Q: What does HSE06 give for KBiO2(100) (No. 15) (9.6 Å film)?
A: The theoretical band gap is 3.14 eV.